Calculations on Sn substituting for N at the I1 intrinsic stacking fault on (0001) in GaN (gallium mononitride) in P6$_{3}$mc, hexagonal (defect charge of -1) with PBEsol on r²SCAN geometries (remark: not checked against measurements) yield a dopant segregation energy at the site closest to the fault plane, taken from the side of the polar fault with the lower dopant energy, negative values meaning segregation is favored of -0.034 eV. Calculations on CH3C(CH2)C(CH2)(CH3)O adsorbed on Ru(0001) with rev-vdW-DF2 yield a nearest-neighbour C_ads–Ru_surf distance of 2.14 Å, a nearest-neighbour O_ads–Ru_surf distance of 1.96 Å, a maximum C–C bond distance in the adsorbate of 1.55 Å and an internal C-O bond length of the adsorbate of 1.42 Å. With optB88-vdW//rev-vdW-DF2, we obtain for the reaction Ir(EtCp)(cod)* → Ir(cyclo[C(CHCH3)CHCHCHCH])(cod)* + H* on Ir(111) (cod: 1,5-cyclooctadiene) (remark: this method puts whole depositions too far uphill) a reaction energy with each species adsorbed separately of -2.70 eV. Calculations on the aqueous-phase reaction of H$_{3}$PO$_{4}$ with SiF(OH)(OSiH$_{3}$)$_{2}$ to form SiF(OH)(OSiH$_{3}$)(OP(O)(OH)$_{2}$) and SiH$_{3}$(OH) (1 M undissociated species in pure water, implicit solvent only) with ωB97M-V/C-PCM//B3LYP-D4 (remark: checked against only a few measurements) yield a reaction Gibbs energy Δ$_{r}$G at 25 °C of 18.2 kJ mol⁻¹.